Calculated properties

With DFT-r2SCAN, we obtain for NbV4C3 (space group P63/mmc) (external pressure of 5 GPa) a volume of 10.7 Å³ per atom.
With SevenNet-0 (machine-learned potential), we obtain for Sc4GaN5 (space group Immm) a volume of 11.1 Å³ per atom.
Calculations on ScNbN2O (space group Cmmm) with DFT-PBE yield a volume of 16.5 Å³ per atom.
Calculations on Al4P3As (space group Cm) (+2.4% isotropic strain within the (001) plane) with DFT-PBE yield a volume of 22.1 Å³ per atom.